YPd2Cu2Ag in Imm2 by r2SCAN meta-GGA => total magnetic moment per atom 0.00 μ_B/atom
HfTi2O6 in Pbcn by r2SCAN meta-GGA => total magnetic moment per atom 0.00 μ_B/atom
Li4TiS4 in I-42m by r²SCAN+rVV10 => total magnetic moment per atom 0.00 μ_B/atom
Ga$_3$NiTa$_2$ in P6$_3$/mmc by r2SCAN meta-GGA => total magnetic moment per atom 0.00 μ_B/atom